Computed values

- CuScSe3Sr [P21/m, #11], p-type transport: r2SCAN + SOC (remark: The undoped crystal's own electrons and holes change the coefficient by 10 μV/K or more up to 10¹⁸ per cm³ at 600 K and up to 10¹⁹ at 900 K, and the second set's often at heavier doping and lower temperature too. Those values, of which some even have their sign reversed, hang on the gap, and on giving electrons and holes the same relaxation time. r2SCAN usually makes a gap too narrow. HSE06 gives these bands a gap of 1.27 eV) (PF/τ)_max (300 K) 9.9 ×10¹⁰ W/(m K² s), (PF/τ)_max (600 K) 16 ×10¹⁰ W/(m K² s), (PF/τ)_max (900 K) 21 ×10¹⁰ W/(m K² s)